Simulation summary

Compound & Space group & System & Functional & Work function [eV] \\
\hline
BaCa$_3$Pd & P6$_3$/mmc, No. 194 & (10$\bar{1}$0) face, 7.0 Å thick film & optB88-vdW & 2.56 \\
GeSi3C3Sn & Amm2 & (010) surface, 13.8 Å film & r2SCAN meta-GGA & 4.92 \\